## HI(ads) → H(ads) + I(ads) on Mo(110) at 10.7 nm⁻² O precoverage, supercell area of 1.12 nm²
RPBE//rev-vdW-DF2 results
remark: the layer has a lower arrangement that the search missed; the saddle is mainly another motion than the bond's breaking; the clean surface's value is doubtful
change in apparent activation energy relative to the clean surface, both measured from the gas phase: 0.48 eV

## reaction Ru(C2H5)Cp(CO)2* → Ru(cyclo[CCHCHCHCH])(C2H5)(CO)2* + H* on Ru(10-15) precovered with 8.9 NH per nm², supercell area of 1.69 nm²
r²SCAN+rVV10//rev-vdW-DF2 results
remark: the same calculation in rev-vdW-DF2 missed its lab check on clean surfaces' barriers; it binds differently on the clean surface
change in apparent activation energy relative to the clean surface, both measured from the gas phase: 2.73 eV

## the reaction Rh(acac)3* → Rh(CH3C(O)CHC(CH2)O)(acac)2* + H* on Rh(111) precovered with 15.9 Si per nm², 1.57 nm² cell, acac: acetylacetonate
r²SCAN+rVV10//rev-vdW-DF2 results
remark: the same calculation in rev-vdW-DF2 missed its lab check on clean surfaces' barriers; the slab's lower magnetic state isn't used; it binds differently on the clean surface; the clean surface's cell may differ in width
change in apparent activation energy relative to the clean surface, both measured from the gas phase: 3.84 eV

## dissociation of adsorbed IrCl into adsorbed Ir and Cl on Ir(111) with 16.5 preadsorbed Si atoms per nm², supercell area of 1.03 nm²
r²SCAN+rVV10//rev-vdW-DF2 results
remark: the same calculation in rev-vdW-DF2 missed its lab check on clean surfaces' barriers; the layer has a lower arrangement that the search missed; the saddle has no imaginary mode on a rigid slab; the surface itself rearranges; counts from the reactant's rearranged layer; the top may be too high, as its layer is in a higher form than the reactant's; the layer is metastable
change in apparent activation energy relative to the clean surface, both measured from the gas phase: -2.49 eV